DFT results

amorphous 3:1:1 indium-gallium-zinc oxide, O atom (bonded to 4 In; 2.66 Å from the defect) at interstitial H (charge -1; as H on metal; nearest metals In at 1.8 Å, In at 2.2 Å, Ga at 2.6 Å, In at 2.8 Å and In at 3.4 Å) | HSE06 on r2SCAN geometries (remark: such values missed their lab check; a learned potential made the glass; usually not the lowest form at this charge; includes a lasting rearrangement of the glass) | C_Q(¹⁷O) 3.44 MHz
amorphous 3:1:2 indium-gallium-zinc oxide, O atom (bonded to 2 In and 2 Zn; 2.85 Å from the defect) at interstitial H (charge -1; as H on metal; nearest metals Zn at 1.7 Å, In at 1.9 Å, In at 2.8 Å, Zn at 3.0 Å and Zn at 3.2 Å) | LAK on r2SCAN geometries (remark: such values missed their lab check; a learned potential made the glass; usually not the lowest form at this charge; includes a lasting rearrangement of the glass) | C_Q(¹⁷O) 4.09 MHz
InGaZnO₄ in a low-density amorphous state at 5.53 g/cm³, O atom (bonded to 2 In and 1 Ga; 3.13 Å from the defect) at an O vacancy holding two H (charge +2; as one H on metal and a hydroxyl; the missing O was bonded to 2 In and 2 Zn; nearest metals In at 1.9 Å, In at 2.1 Å, Zn at 2.4 Å, Zn at 3.1 Å and Ga at 3.6 Å) | HSE06 on r2SCAN geometries (remark: such values missed their lab check; a learned potential made the glass) | C_Q(¹⁷O) 5.53 MHz
amorphous 2:2:1 indium-gallium-zinc oxide, O atom (bonded to 1 In, 1 Ga and 1 Zn at 1.89 to 2.12 Å) (the lower in coupling of 2 such), non-defective cell, melt-quench realization 6 | r2SCAN meta-GGA (remark: such values missed their lab check; a learned potential made the glass) | C_Q(¹⁷O) 5.56 MHz | electric field gradient asymmetry parameter 0.20
amorphous In-Ga-Zn oxide (In:Ga:Zn = 4:1:1), O atom (bonded to 2 In and 1 Ga at 1.81 to 2.28 Å), defect-free, quenched sample 2 | r2SCAN with semicore states (remark: such values missed their lab check; a learned potential made the glass) | C_Q(¹⁷O) 4.65 MHz
amorphous 1:3:2 indium-gallium-zinc oxide, O atom (bonded to 2 Ga and 1 Zn; 2.61 Å from the defect) at interstitial H (charge -1; as a hydroxyl; nearest metals Zn at 2.6 Å, In at 2.6 Å, In at 2.7 Å, Ga at 3.0 Å and Ga at 3.1 Å) | HSE06 on r2SCAN geometries (remark: such values missed their lab check; a learned potential made the glass; metals trap two of the electrons, and in HSE06 such forms are almost never as stable as charge +1) | C_Q(¹⁷O) 5.47 MHz
amorphous 4:2:3 indium-gallium-zinc oxide, O atom (of a hydroxyl; neighbours In at 2.23 Å (which has 5 O), In at 2.26 Å (6 O), In at 2.31 Å (5 O); H at 0.995 Å; 1.0 Å from the defect) at interstitial H (charge +1; as a hydroxyl; nearest metals In at 2.6 Å, In at 2.6 Å, In at 2.7 Å, Ga at 2.8 Å and In at 3.0 Å) | r2SCAN meta-GGA (remark: such values missed their lab check; a learned potential made the glass) | C_Q(¹⁷O) -4.43 MHz | electric field gradient asymmetry parameter 0.32
amorphous In-Ga-Zn oxide (In:Ga:Zn = 5:1:6), O atom (bonded to 2 In and 2 Zn at 2.01 to 2.29 Å), defect-free, quenched sample 3 | HSE06 on r2SCAN geometries (remark: such values missed their lab check; a learned potential made the glass) | C_Q(¹⁷O) -3.46 MHz